compound  space group  theory  result
Ca3PdSn3  C2/m  r²SCAN  C44 31.8 GPa; C55 33.4 GPa; C66 22.7 GPa; C15 1.4 GPa; C25 4.9 GPa; C35 0.3 GPa
triclinic C6H17Cl2N3O5Pt  P-1  r²SCAN + spin-orbit coupling  spin splitting ΔEVB 0.00 meV; linear spin-splitting coefficient for holes 0.00 eV Å; spin-splitting energy ΔE (CB) 0.00 meV; conduction band spin splitting parameter αc 0.00 eV Å
monoclinic Nb7P4  C2/m  r²SCAN  perceptual lightness L* 79; a* value 0.00; CIELAB b* 2; colour coordinate C* (CIELAB) 2
orthorhombic Ba5Nb2O10  Cmc21  r²SCAN  theoretical density 5.88 g/cc